Relaxed structures from a DFT study of Ti substituting for Al at the coincidence interface of NiAl(110) with Si-terminated 3C-SiC(111)

They can include metastable forms and reference structures, such as a clean host or a free molecule. Learned potentials proposed many of the starting structures, and made any amorphous part.

A periodic cell (Al59C56Ni60Si56Ti), relaxed in r2SCAN with the first 48 atoms held:
232
Lattice="0 8.0993 0 -14.3177 0 0 -0.8607 0.5559 22.5271" pbc="T T T"
Ni -14.124 4.299 0.047
Ni -2.781 4.528 0.047
Al -9.763 6.338 0.011
Al -7.002 6.496 0.005
Ni -11.021 0.296 0.065
Ni -5.818 0.423 0.099
Ni -11.247 4.211 0.06
Ni -5.642 4.622 0.052
Ni -8.423 0.362 0.175
Si -0.983 2.911 19.941
Si -4.018 3.498 19.939
Si -2.995 0.574 19.981
Si -6.059 1.154 20.046
Si -12.248 2.318 19.992
Si -7.07 4.089 19.998
Si -10.185 4.643 19.998
Si -13.252 5.197 19.985
Si -1.98 5.768 19.963
Si -5.034 6.35 19.972
Si -8.126 6.944 19.963
Si -11.228 7.547 19.997
Si -14.271 8.115 19.969
Si -9.154 1.729 20.083
C -5.705 2.917 20.533
C -12.92 6.954 20.512
C -13.958 1.771 20.632
C -2.678 2.324 20.575
C -11.867 4.051 20.627
C -14.94 4.632 20.563
C -3.672 5.217 20.558
C -6.752 5.821 20.614
C -9.829 6.373 20.64
C -1.64 7.537 20.566
C -7.776 0.564 20.729
C -10.888 1.192 20.685
C -8.787 3.513 20.653
C -4.682 8.102 20.661
Ni -14.864 0.825 22.399
Ni -3.714 1.017 22.411
Al -13.605 2.851 22.443
Al -10.721 2.905 22.385
Al -2.242 3.004 22.447
Ni -9.293 4.966 22.406
Al -13.447 6.874 22.447
Al -7.948 3.015 22.503
Al -5.167 3.062 22.468
Al -2.092 6.977 22.46
Al -5.022 7.127 22.519
Al -12.704 0.293 1.912
Al -1.291 0.342 1.852
Ni -14.194 2.335 1.931
Ni -5.65 2.413 1.945
Ni -2.786 2.398 1.891
Ni -14.115 6.386 1.866
Ni -11.252 6.355 1.93
Ni -2.706 6.434 1.945
Al -4.181 0.385 1.955
Ni -11.28 2.293 1.976
Ni -8.472 2.34 1.985
Al -12.714 4.334 1.981
Al -9.844 4.345 1.988
Al -7.052 4.402 1.994
Al -4.188 4.423 1.991
Al -1.29 4.384 1.957
Ni -8.425 6.418 2.028
Ni -5.6 6.47 2.031
Al -9.856 0.301 2.096
Al -7.038 0.354 2.117
Ni -14.187 0.295 3.909
Ni -2.716 0.263 3.938
Ni -11.347 0.297 4.022
Ni -5.572 0.265 4.049
Al -12.769 2.294 3.986
Al -9.888 2.306 4.045
Al -4.166 2.308 4.004
Al -1.322 2.294 3.965
Ni -14.182 4.318 3.975
Ni -11.317 4.305 3.992
Ni -8.461 4.325 4.012
Ni -2.724 4.339 3.977
Ni -5.603 4.352 3.995
Al -9.903 6.343 4.043
Al -12.742 6.354 3.978
Al -4.146 6.364 4.002
Al -1.264 6.366 3.952
Ni -8.466 0.281 4.112
Al -7.018 2.317 4.052
Al -7.038 6.352 4.06
Al -12.816 0.234 6.03
Al -4.11 0.232 6.026
Al -1.291 0.231 6.002
Ni -14.223 2.277 6.022
Ni -11.37 2.261 6.042
Al -12.763 4.289 6.007
Al -9.903 4.293 6.046
Al -7.036 4.276 6.048
Al -4.176 4.265 6.004
Al -1.302 4.275 5.989
Ni -14.188 6.281 6.005
Ni -5.587 6.306 6.034
Ni -2.704 6.28 5.987
Al -9.941 0.24 6.062
Al -7.009 0.236 6.064
Ni -8.463 2.24 6.081
Ni -5.569 2.225 6.091
Ni -2.721 2.264 6.066
Ni -11.356 6.32 6.069
Ni -8.485 6.335 6.086
Ni -8.47 0.222 8.032
Ni -14.213 4.231 8.005
Ni -2.733 4.259 7.98
Al -4.135 6.25 8.008
Al -1.261 6.262 8.038
Ni -5.54 8.261 8.032
Ni -14.272 0.206 8.148
Ni -11.399 0.257 8.064
Al -12.852 2.22 8.057
Al -9.941 2.24 8.065
Al -7.013 2.218 8.115
Al -4.129 2.191 8.14
Al -1.368 2.182 8.143
Ni -11.37 4.243 8.055
Ni -8.483 4.244 8.096
Ni -5.596 4.234 8.063
Al -12.772 6.295 8.083
Al -9.933 6.295 8.111
Al -7.029 6.271 8.07
Ni -2.681 8.217 8.074
Ni -11.492 2.236 10.047
Al -12.767 4.218 10.029
Al -4.182 4.216 10.001
Al -1.345 4.208 9.988
Ni -2.665 6.156 10.004
Ni -5.501 6.257 10.019
Al -9.924 8.312 10.048
Ni -8.575 2.146 10.064
Al -9.924 4.259 10.052
Al -7.048 4.255 10.054
Ni -14.12 6.139 10.11
Ni -8.427 6.367 10.097
Al -4.149 8.222 10.06
Al -12.842 8.294 10.091
Al -7.018 8.264 10.052
Ni -5.613 2.085 10.195
Ni -14.363 2.244 10.184
Ni -11.328 6.391 10.216
Ti -1.371 8.129 10.403
Ni -2.827 2.188 10.534
Si -12.172 2.329 12.342
Si -2.037 5.814 12.292
Si -5.116 6.35 12.326
Si -6.08 1.192 12.408
Si -9.123 1.756 12.358
Si -0.947 2.854 12.389
Si -13.271 5.258 12.391
Si -8.143 6.901 12.391
Si -11.174 7.455 12.422
Si -3.05 0.638 12.453
Si -4.05 3.449 12.461
Si -7.125 4.058 12.497
Si -10.186 4.659 12.485
Si -14.15 8.121 12.47
C -1.621 7.572 12.93
C -7.778 0.574 13.031
C -10.829 1.145 13.019
C -0.662 4.645 12.991
C -3.713 5.23 13.01
C -4.728 8.1 13.027
C -13.867 1.764 13.078
C -2.662 2.342 13.104
C -5.747 2.903 13.108
C -8.824 3.474 13.102
C -11.899 4.073 13.054
C -6.771 5.8 13.098
C -9.815 6.371 13.131
C -12.87 6.943 13.116
Si -7.782 0.583 14.941
Si -10.843 1.161 14.934
Si -0.644 4.639 14.909
Si -3.702 5.221 14.916
Si -1.637 7.545 14.902
Si -4.724 8.104 14.931
Si -13.902 1.758 14.959
Si -2.677 2.331 14.98
Si -5.749 2.898 14.989
Si -8.817 3.474 14.984
Si -11.888 4.061 14.953
Si -6.765 5.798 14.966
Si -9.821 6.374 14.994
Si -12.883 6.947 14.982
C -1.301 1.173 15.548
C -14.606 6.382 15.538
C -3.338 6.964 15.525
C -12.543 0.596 15.581
C -4.379 1.739 15.58
C -7.449 2.318 15.606
C -10.521 2.9 15.591
C -13.59 3.499 15.565
C -2.334 4.077 15.551
C -5.393 4.649 15.576
C -8.46 5.217 15.605
C -11.525 5.795 15.601
C -6.416 7.54 15.578
C -9.479 8.123 15.592
Si -1.314 1.165 17.445
Si -2.333 4.072 17.439
Si -14.605 6.376 17.45
Si -3.343 6.957 17.44
Si -12.557 0.592 17.47
Si -4.383 1.739 17.474
Si -7.444 2.318 17.507
Si -10.516 2.898 17.494
Si -13.59 3.492 17.454
Si -5.393 4.643 17.462
Si -8.462 5.21 17.483
Si -11.534 5.79 17.485
Si -6.414 7.539 17.468
Si -9.487 8.123 17.484
C -3.012 0.593 18.078
C -6.082 1.16 18.128
C -12.227 2.332 18.102
C -0.974 2.909 18.053
C -4.024 3.489 18.052
C -7.095 4.069 18.101
C -10.163 4.639 18.11
C -13.236 5.219 18.076
C -1.983 5.808 18.058
C -5.046 6.391 18.074
C -8.12 6.965 18.092
C -11.181 7.543 18.105
C -14.265 8.128 18.068
C -9.148 1.75 18.16

A periodic cell (Al59C56Ni60Si56Ti), relaxed in r2SCAN with the first 48 atoms held:
232
Lattice="0 8.0993 0 -14.3177 0 0 -0.8607 0.5559 22.5271" pbc="T T T"
Ni -14.124 4.299 0.047
Ni -2.781 4.528 0.047
Al -9.763 6.338 0.011
Al -7.002 6.496 0.005
Ni -11.021 0.296 0.065
Ni -5.818 0.423 0.099
Ni -11.247 4.211 0.06
Ni -5.642 4.622 0.052
Ni -8.423 0.362 0.175
Si -0.983 2.911 19.941
Si -4.018 3.498 19.939
Si -2.995 0.574 19.981
Si -6.059 1.154 20.046
Si -12.248 2.318 19.992
Si -7.07 4.089 19.998
Si -10.185 4.643 19.998
Si -13.252 5.197 19.985
Si -1.98 5.768 19.963
Si -5.034 6.35 19.972
Si -8.126 6.944 19.963
Si -11.228 7.547 19.997
Si -14.271 8.115 19.969
Si -9.154 1.729 20.083
C -5.705 2.917 20.533
C -12.92 6.954 20.512
C -13.958 1.771 20.632
C -2.678 2.324 20.575
C -11.867 4.051 20.627
C -14.94 4.632 20.563
C -3.672 5.217 20.558
C -6.752 5.821 20.614
C -9.829 6.373 20.64
C -1.64 7.537 20.566
C -7.776 0.564 20.729
C -10.888 1.192 20.685
C -8.787 3.513 20.653
C -4.682 8.102 20.661
Ni -14.864 0.825 22.399
Ni -3.714 1.017 22.411
Al -13.605 2.851 22.443
Al -10.721 2.905 22.385
Al -2.242 3.004 22.447
Ni -9.293 4.966 22.406
Al -13.447 6.874 22.447
Al -7.948 3.015 22.503
Al -5.167 3.062 22.468
Al -2.092 6.977 22.46
Al -5.022 7.127 22.519
Al -12.713 0.322 1.913
Al -1.299 0.367 1.851
Ni -14.203 2.362 1.931
Ni -5.655 2.447 1.944
Ni -2.791 2.421 1.891
Ni -14.122 6.413 1.868
Ni -11.256 6.388 1.933
Ni -2.711 6.459 1.943
Al -4.191 0.414 1.953
Ni -11.289 2.319 1.975
Ni -8.479 2.375 1.976
Al -12.719 4.367 1.98
Al -9.852 4.378 1.991
Al -7.058 4.434 1.997
Al -1.299 4.414 1.96
Al -4.194 4.453 1.991
Ni -8.431 6.45 2.033
Ni -5.61 6.497 2.029
Al -9.858 0.338 2.095
Al -7.044 0.392 2.115
Ni -2.734 0.335 3.931
Ni -14.21 0.369 3.907
Ni -5.585 0.335 4.05
Ni -11.36 0.372 4.014
Al -12.782 2.369 3.98
Al -9.894 2.38 4.039
Al -4.183 2.379 4.006
Al -1.345 2.367 3.962
Ni -14.199 4.39 3.975
Ni -11.334 4.38 3.995
Ni -8.472 4.405 4.013
Ni -5.608 4.424 4.004
Ni -2.744 4.41 3.981
Al -12.762 6.425 3.98
Al -9.918 6.416 4.044
Al -4.156 6.437 4.003
Al -1.284 6.438 3.959
Ni -8.467 0.353 4.113
Al -7.029 2.39 4.053
Al -7.045 6.425 4.064
Al -12.831 0.35 6.003
Al -9.952 0.349 6.045
Al -4.145 0.344 6.042
Al -1.344 0.349 6
Ni -14.251 2.382 6.001
Ni -11.383 2.374 6.027
Al -12.789 4.407 6.007
Al -9.927 4.401 6.04
Al -4.19 4.38 6.025
Al -1.325 4.395 5.982
Ni -14.221 6.41 6.03
Ni -5.592 6.405 6.035
Ni -2.733 6.401 6.006
Al -7.008 0.345 6.076
Ni -8.475 2.345 6.083
Ni -5.582 2.355 6.106
Ni -2.761 2.39 6.065
Al -7.053 4.38 6.053
Ni -11.386 6.438 6.069
Ni -8.501 6.442 6.078
Ni -8.496 0.342 8.017
Ni -14.273 0.396 8.046
Ni -11.411 0.397 8.022
Al -12.86 2.392 8.022
Ni -14.258 4.393 8.002
Ni -2.735 4.412 7.99
Ni -5.553 0.28 8.092
Ni -2.791 0.287 8.131
Al -7.033 2.344 8.125
Al -9.966 2.377 8.06
Al -1.398 2.358 8.098
Ni -11.407 4.395 8.061
Ni -8.524 4.373 8.087
Ni -5.608 4.367 8.072
Al -9.965 6.428 8.093
Al -7.052 6.394 8.051
Al -4.153 6.393 8.053
Al -1.295 6.437 8.068
Al -12.822 6.451 8.102
Al -4.166 2.316 8.2
Al -9.958 0.35 10.04
Al -7.101 0.303 10.042
Al -12.831 0.395 10.023
Ni -11.532 2.387 10.03
Al -12.827 4.44 10.018
Al -9.975 4.414 10.049
Al -7.11 4.381 10.033
Al -4.169 4.386 10.011
Al -1.332 4.4 10.028
Ni -5.578 6.344 10.014
Al -1.389 0.337 10.098
Ni -8.619 2.275 10.073
Ni -14.341 2.447 10.088
Ni -2.651 6.328 10.075
Ni -8.463 6.471 10.061
Ni -11.375 6.564 10.172
Ni -5.65 2.283 10.277
Ni -14.151 6.497 10.304
Ti -4.301 8.312 10.384
Ni -2.815 2.381 10.505
Si -12.171 2.293 12.321
Si -2.027 5.805 12.344
Si -5.086 6.308 12.315
Si -6.06 1.175 12.412
Si -9.112 1.738 12.361
Si -0.921 2.864 12.37
Si -13.262 5.236 12.431
Si -8.142 6.878 12.361
Si -11.173 7.435 12.414
Si -14.22 8 12.437
Si -2.882 0.593 12.472
Si -4.012 3.399 12.461
Si -7.104 4.017 12.483
Si -10.172 4.623 12.488
C -4.655 8.088 12.925
C -7.757 0.549 13.015
C -10.818 1.123 13.011
C -13.879 1.691 13.006
C -0.646 4.624 13.022
C -3.707 5.182 13.022
C -2.608 2.316 13.113
C -5.721 2.877 13.111
C -8.801 3.449 13.105
C -11.89 4.035 13.052
C -6.754 5.777 13.066
C -9.808 6.346 13.121
C -12.857 6.921 13.131
C -1.604 7.491 13.097
Si -7.769 0.565 14.929
Si -10.832 1.14 14.927
Si -13.9 1.715 14.924
Si -0.63 4.617 14.929
Si -3.697 5.19 14.927
Si -6.752 5.777 14.948
Si -4.689 8.088 14.901
Si -2.645 2.311 14.984
Si -5.735 2.878 14.991
Si -8.802 3.453 14.985
Si -11.876 4.034 14.951
Si -9.812 6.354 14.984
Si -12.873 6.925 14.992
Si -1.623 7.5 14.969
C -3.342 6.936 15.541
C -6.391 7.525 15.545
C -12.532 0.577 15.575
C -1.285 1.148 15.568
C -4.359 1.719 15.563
C -7.435 2.297 15.603
C -10.507 2.879 15.589
C -13.579 3.46 15.552
C -2.323 4.057 15.563
C -5.389 4.628 15.577
C -8.446 5.202 15.596
C -11.512 5.771 15.601
C -14.582 6.349 15.581
C -9.465 8.105 15.583
Si -13.582 3.471 17.449
Si -2.326 4.061 17.445
Si -3.347 6.944 17.449
Si -12.551 0.581 17.466
Si -1.302 1.156 17.453
Si -4.374 1.724 17.468
Si -7.438 2.305 17.506
Si -10.507 2.886 17.493
Si -5.391 4.63 17.463
Si -8.453 5.2 17.478
Si -11.525 5.775 17.484
Si -14.591 6.358 17.468
Si -6.402 7.528 17.455
Si -9.479 8.111 17.478
C -4.021 3.477 18.049
C -3.007 0.583 18.079
C -6.074 1.149 18.122
C -12.219 2.32 18.102
C -0.967 2.9 18.058
C -7.091 4.058 18.1
C -10.153 4.629 18.109
C -13.225 5.199 18.081
C -1.979 5.798 18.063
C -5.046 6.379 18.077
C -8.11 6.956 18.084
C -11.175 7.531 18.102
C -14.256 8.117 18.075
C -9.142 1.738 18.158

A periodic cell (Al59C56Ni60Si56Ti), relaxed in r2SCAN with the first 48 atoms held:
232
Lattice="0 8.0993 0 -14.3177 0 0 -0.8607 0.5559 22.5271" pbc="T T T"
Ni -14.124 4.299 0.047
Ni -2.781 4.528 0.047
Al -9.763 6.338 0.011
Al -7.002 6.496 0.005
Ni -11.021 0.296 0.065
Ni -5.818 0.423 0.099
Ni -11.247 4.211 0.06
Ni -5.642 4.622 0.052
Ni -8.423 0.362 0.175
Si -0.983 2.911 19.941
Si -4.018 3.498 19.939
Si -2.995 0.574 19.981
Si -6.059 1.154 20.046
Si -12.248 2.318 19.992
Si -7.07 4.089 19.998
Si -10.185 4.643 19.998
Si -13.252 5.197 19.985
Si -1.98 5.768 19.963
Si -5.034 6.35 19.972
Si -8.126 6.944 19.963
Si -11.228 7.547 19.997
Si -14.271 8.115 19.969
Si -9.154 1.729 20.083
C -5.705 2.917 20.533
C -12.92 6.954 20.512
C -13.958 1.771 20.632
C -2.678 2.324 20.575
C -11.867 4.051 20.627
C -14.94 4.632 20.563
C -3.672 5.217 20.558
C -6.752 5.821 20.614
C -9.829 6.373 20.64
C -1.64 7.537 20.566
C -7.776 0.564 20.729
C -10.888 1.192 20.685
C -8.787 3.513 20.653
C -4.682 8.102 20.661
Ni -14.864 0.825 22.399
Ni -3.714 1.017 22.411
Al -13.605 2.851 22.443
Al -10.721 2.905 22.385
Al -2.242 3.004 22.447
Ni -9.293 4.966 22.406
Al -13.447 6.874 22.447
Al -7.948 3.015 22.503
Al -5.167 3.062 22.468
Al -2.092 6.977 22.46
Al -5.022 7.127 22.519
Al -1.301 0.367 1.845
Al -12.706 0.32 1.909
Ni -14.201 2.36 1.924
Ni -5.658 2.446 1.943
Ni -2.798 2.418 1.886
Ni -14.121 6.413 1.867
Ni -11.249 6.389 1.934
Ni -2.718 6.461 1.941
Al -4.198 0.413 1.951
Ni -11.281 2.319 1.972
Ni -8.478 2.375 1.976
Al -12.715 4.367 1.978
Al -9.849 4.377 1.992
Al -7.06 4.433 1.993
Al -1.301 4.414 1.958
Al -4.196 4.454 1.991
Ni -8.431 6.446 2.035
Ni -5.615 6.496 2.031
Al -9.854 0.337 2.096
Al -7.048 0.391 2.115
Ni -2.748 0.335 3.92
Ni -14.205 0.372 3.882
Al -1.351 2.37 3.946
Al -1.283 6.437 3.946
Ni -5.602 0.336 4.049
Ni -11.341 0.368 4.014
Al -12.774 2.367 3.966
Al -9.886 2.38 4.04
Al -4.192 2.379 4.005
Ni -14.195 4.389 3.967
Ni -11.324 4.379 3.994
Ni -8.463 4.404 4.02
Ni -5.619 4.421 3.995
Ni -2.755 4.421 3.984
Al -12.756 6.425 3.973
Al -4.17 6.439 4.006
Ni -8.461 0.354 4.123
Al -7.03 2.391 4.057
Al -9.907 6.415 4.054
Al -7.046 6.424 4.075
Al -1.327 0.346 5.942
Al -12.826 0.346 5.974
Al -4.176 0.344 6.029
Ni -14.248 2.385 5.973
Ni -11.375 2.37 6.013
Al -12.785 4.405 5.994
Al -4.204 4.38 6.011
Al -1.326 4.394 5.959
Ni -14.216 6.404 6.016
Ni -2.738 6.405 6.004
Al -9.932 0.345 6.065
Al -7.018 0.344 6.105
Ni -8.465 2.359 6.089
Ni -5.605 2.351 6.115
Ni -2.766 2.379 6.056
Al -9.918 4.402 6.052
Al -7.049 4.383 6.08
Ni -11.379 6.436 6.068
Ni -8.484 6.439 6.104
Ni -5.608 6.407 6.06
Ni -2.728 0.261 7.983
Ni -14.271 0.396 7.989
Ni -11.437 0.386 7.999
Al -12.87 2.385 7.993
Al -9.984 2.368 8.044
Ni -14.271 4.378 7.983
Ni -2.735 4.431 7.953
Al -4.157 6.401 8.046
Ni -8.47 0.332 8.091
Al -4.144 2.332 8.148
Al -1.392 2.362 8.067
Ni -11.427 4.394 8.056
Ni -8.507 4.359 8.12
Ni -5.584 4.366 8.095
Al -12.834 6.442 8.09
Al -9.968 6.414 8.097
Al -7.044 6.402 8.12
Al -1.28 6.423 8.054
Ni -5.608 0.31 8.153
Al -7.025 2.335 8.187
Al -10.04 0.324 10.022
Al -1.35 0.344 10.026
Al -12.855 0.373 10
Ni -11.576 2.378 10.006
Al -12.865 4.427 10.005
Al -10.007 4.382 10.043
Al -4.123 4.374 10.024
Al -1.362 4.371 10.009
Al -4.133 0.29 10.086
Ni -8.699 2.246 10.052
Ni -14.343 2.431 10.062
Al -7.061 4.377 10.081
Ni -2.632 6.336 10.062
Ni -8.502 6.431 10.084
Ni -5.5 6.409 10.057
Ni -11.421 6.516 10.172
Ti -7.18 0.338 10.336
Ni -5.473 2.289 10.259
Ni -14.195 6.485 10.316
Ni -2.709 2.302 10.845
Si -9.095 1.746 12.337
Si -12.168 2.291 12.302
Si -2.026 5.797 12.336
Si -5.11 6.361 12.345
Si -5.961 1.204 12.448
Si -0.905 2.861 12.372
Si -13.261 5.235 12.421
Si -8.139 6.839 12.389
Si -11.178 7.429 12.405
Si -14.233 8 12.42
Si -2.977 0.547 12.492
Si -4.054 3.451 12.491
Si -7.098 4.036 12.506
Si -10.17 4.617 12.48
C -7.719 0.547 12.935
C -10.805 1.12 12.988
C -13.875 1.686 12.999
C -11.889 4.031 13.045
C -0.646 4.619 13.019
C -3.714 5.214 13.03
C -2.637 2.311 13.055
C -8.797 3.448 13.103
C -6.758 5.776 13.116
C -9.814 6.342 13.121
C -12.865 6.922 13.122
C -1.625 7.497 13.073
C -4.677 8.081 13.075
C -5.721 2.903 13.152
Si -7.752 0.561 14.911
Si -10.828 1.141 14.911
Si -13.898 1.714 14.916
Si -11.876 4.032 14.945
Si -0.63 4.616 14.923
Si -3.699 5.203 14.937
Si -2.656 2.308 14.961
Si -5.729 2.887 15.016
Si -8.802 3.451 14.982
Si -6.754 5.776 14.978
Si -9.814 6.35 14.983
Si -12.875 6.925 14.984
Si -1.633 7.501 14.96
Si -4.696 8.083 14.963
C -13.579 3.458 15.547
C -2.326 4.052 15.548
C -12.529 0.577 15.565
C -1.29 1.152 15.55
C -4.356 1.726 15.586
C -7.435 2.293 15.596
C -10.507 2.876 15.583
C -5.386 4.634 15.597
C -8.453 5.198 15.604
C -11.514 5.771 15.596
C -14.586 6.352 15.571
C -3.336 6.935 15.572
C -6.403 7.524 15.574
C -9.456 8.106 15.562
Si -1.305 1.157 17.446
Si -13.581 3.471 17.446
Si -2.326 4.058 17.44
Si -12.55 0.581 17.46
Si -4.369 1.73 17.48
Si -7.439 2.302 17.505
Si -10.509 2.884 17.489
Si -5.389 4.634 17.475
Si -8.458 5.198 17.482
Si -11.527 5.775 17.481
Si -14.592 6.358 17.463
Si -3.341 6.941 17.463
Si -6.411 7.53 17.47
Si -9.476 8.112 17.471
C -3.004 0.584 18.084
C -6.074 1.151 18.126
C -12.219 2.319 18.099
C -0.966 2.899 18.054
C -4.018 3.481 18.056
C -7.092 4.057 18.099
C -10.157 4.627 18.109
C -13.226 5.2 18.077
C -1.976 5.794 18.065
C -5.047 6.383 18.084
C -8.116 6.955 18.089
C -11.173 7.532 18.096
C -14.257 8.118 18.068
C -9.142 1.737 18.155

A periodic cell (Al59C56Ni60Si56Ti), relaxed in r2SCAN with the first 48 atoms held:
232
Lattice="0 8.0993 0 -14.3177 0 0 -0.8607 0.5559 22.5271" pbc="T T T"
Ni -14.124 4.299 0.047
Ni -2.781 4.528 0.047
Al -9.763 6.338 0.011
Al -7.002 6.496 0.005
Ni -11.021 0.296 0.065
Ni -5.818 0.423 0.099
Ni -11.247 4.211 0.06
Ni -5.642 4.622 0.052
Ni -8.423 0.362 0.175
Si -0.983 2.911 19.941
Si -4.018 3.498 19.939
Si -2.995 0.574 19.981
Si -6.059 1.154 20.046
Si -12.248 2.318 19.992
Si -7.07 4.089 19.998
Si -10.185 4.643 19.998
Si -13.252 5.197 19.985
Si -1.98 5.768 19.963
Si -5.034 6.35 19.972
Si -8.126 6.944 19.963
Si -11.228 7.547 19.997
Si -14.271 8.115 19.969
Si -9.154 1.729 20.083
C -5.705 2.917 20.533
C -12.92 6.954 20.512
C -13.958 1.771 20.632
C -2.678 2.324 20.575
C -11.867 4.051 20.627
C -14.94 4.632 20.563
C -3.672 5.217 20.558
C -6.752 5.821 20.614
C -9.829 6.373 20.64
C -1.64 7.537 20.566
C -7.776 0.564 20.729
C -10.888 1.192 20.685
C -8.787 3.513 20.653
C -4.682 8.102 20.661
Ni -14.864 0.825 22.399
Ni -3.714 1.017 22.411
Al -13.605 2.851 22.443
Al -10.721 2.905 22.385
Al -2.242 3.004 22.447
Ni -9.293 4.966 22.406
Al -13.447 6.874 22.447
Al -7.948 3.015 22.503
Al -5.167 3.062 22.468
Al -2.092 6.977 22.46
Al -5.022 7.127 22.519
Al -1.267 0.378 1.842
Al -12.684 0.332 1.911
Al -4.165 0.425 1.943
Ni -14.173 2.369 1.937
Ni -2.766 2.426 1.893
Ni -5.629 2.452 1.943
Ni -14.098 6.425 1.862
Ni -11.233 6.397 1.931
Ni -2.686 6.473 1.935
Ni -11.262 2.331 1.977
Ni -8.452 2.388 1.977
Al -12.696 4.379 1.984
Al -9.825 4.389 1.991
Al -7.025 4.444 2.003
Al -1.275 4.425 1.966
Al -4.163 4.463 2.001
Ni -8.404 6.459 2.032
Ni -5.579 6.505 2.026
Al -9.832 0.351 2.092
Al -7.02 0.404 2.11
Ni -14.151 0.403 3.898
Ni -2.678 0.366 3.902
Al -1.227 6.465 3.949
Ni -11.297 0.397 4.016
Ni -5.53 0.368 4.021
Al -12.722 2.399 3.986
Al -9.835 2.409 4.039
Al -4.122 2.414 4.013
Al -1.292 2.401 3.969
Ni -14.147 4.416 3.992
Ni -11.282 4.408 3.998
Ni -8.412 4.435 4.018
Ni -2.682 4.447 4.011
Ni -5.547 4.456 4.018
Al -9.86 6.442 4.04
Al -12.707 6.452 3.976
Al -4.099 6.465 4.001
Ni -8.411 0.379 4.104
Al -6.97 2.42 4.051
Al -6.984 6.453 4.06
Al -12.738 0.398 5.994
Al -9.855 0.396 6.045
Al -4.067 0.39 5.994
Al -1.242 0.393 5.959
Ni -14.168 2.427 6.007
Ni -11.285 2.419 6.033
Al -9.837 4.443 6.042
Al -4.092 4.423 6.043
Al -1.238 4.441 6.017
Al -12.715 4.454 6.024
Ni -2.641 6.45 6.013
Ni -14.136 6.469 6.015
Ni -5.511 6.452 6.041
Al -6.93 0.391 6.055
Ni -8.384 2.39 6.088
Ni -5.501 2.401 6.108
Ni -2.665 2.427 6.094
Al -6.962 4.423 6.062
Ni -11.297 6.484 6.057
Ni -8.41 6.48 6.072
Ni -5.457 0.343 8.036
Ni -2.629 0.326 7.982
Ni -8.37 0.4 8.023
Ni -14.158 0.461 8.004
Ni -11.285 0.457 8.008
Al -12.734 2.451 8.017
Ni -11.288 4.46 8.049
Al -4.046 6.435 8.032
Al -9.833 2.443 8.08
Al -6.927 2.409 8.144
Ni -14.175 4.424 8.071
Ni -8.4 4.445 8.094
Ni -5.488 4.419 8.09
Ni -2.597 4.473 8.066
Al -12.722 6.504 8.085
Al -9.853 6.489 8.081
Al -6.939 6.452 8.057
Al -1.176 6.466 8.095
Al -4.052 2.393 8.172
Al -1.288 2.435 8.157
Al -4.054 0.336 10.035
Al -12.68 0.442 9.999
Al -9.812 0.424 10.033
Al -6.923 0.362 10.046
Al -1.239 0.397 10.027
Ni -11.386 2.439 10.035
Al -12.656 4.515 10.004
Al -9.845 4.505 10.047
Ni -5.436 6.438 10.02
Ni -8.357 6.564 10.045
Ni -8.473 2.369 10.134
Ni -14.11 2.467 10.081
Al -4.03 4.411 10.052
Al -6.96 4.477 10.057
Ni -2.608 6.399 10.065
Ni -11.254 6.641 10.138
Ni -5.496 2.319 10.277
Ti -1.107 4.506 10.341
Ni -14.065 6.586 10.292
Ni -2.725 2.299 10.844
Si -12.231 2.276 12.307
Si -5.174 6.339 12.334
Si -6.115 1.158 12.436
Si -9.164 1.726 12.384
Si -0.981 2.791 12.395
Si -13.336 5.222 12.397
Si -2.168 5.829 12.364
Si -8.2 6.886 12.365
Si -11.235 7.429 12.392
Si -14.301 7.988 12.412
Si -3.068 0.544 12.49
Si -4.127 3.433 12.481
Si -7.183 4.011 12.49
Si -10.232 4.615 12.477
C -0.742 4.604 12.923
C -7.821 0.545 13.043
C -10.882 1.111 13.01
C -13.934 1.663 13.015
C -11.961 4.026 13.025
C -2.72 2.29 13.074
C -5.807 2.873 13.125
C -8.875 3.443 13.114
C -3.805 5.198 13.056
C -6.832 5.768 13.079
C -9.872 6.34 13.113
C -12.933 6.904 13.106
C -1.703 7.502 13.081
C -4.773 8.07 13.054
Si -7.823 0.557 14.947
Si -10.885 1.131 14.925
Si -13.95 1.7 14.923
Si -11.93 4.03 14.934
Si -0.695 4.609 14.892
Si -3.764 5.196 14.944
Si -2.715 2.295 14.968
Si -5.793 2.873 15.005
Si -8.857 3.448 14.992
Si -6.812 5.772 14.959
Si -9.865 6.348 14.978
Si -12.929 6.913 14.973
Si -1.693 7.5 14.96
Si -4.763 8.076 14.952
C -13.636 3.457 15.524
C -2.376 4.046 15.536
C -14.641 6.339 15.55
C -12.583 0.564 15.569
C -1.341 1.146 15.556
C -4.414 1.718 15.583
C -7.489 2.293 15.614
C -10.563 2.873 15.584
C -5.445 4.623 15.59
C -8.502 5.196 15.601
C -11.565 5.764 15.589
C -3.393 6.932 15.569
C -6.457 7.513 15.581
C -9.519 8.097 15.588
Si -1.336 1.153 17.449
Si -13.615 3.47 17.437
Si -2.354 4.055 17.436
Si -12.582 0.573 17.462
Si -4.403 1.726 17.478
Si -7.47 2.302 17.513
Si -10.541 2.882 17.49
Si -5.423 4.628 17.471
Si -8.487 5.197 17.481
Si -11.557 5.771 17.477
Si -14.624 6.351 17.455
Si -3.375 6.939 17.461
Si -6.44 7.522 17.471
Si -9.512 8.106 17.481
C -3.032 0.581 18.083
C -6.101 1.147 18.128
C -12.25 2.316 18.094
C -0.992 2.897 18.051
C -4.044 3.478 18.05
C -7.119 4.056 18.104
C -10.183 4.625 18.107
C -13.254 5.196 18.072
C -2.003 5.791 18.06
C -5.073 6.377 18.084
C -8.142 6.952 18.092
C -11.203 7.527 18.1
C -14.285 8.111 18.066
C -9.171 1.735 18.159
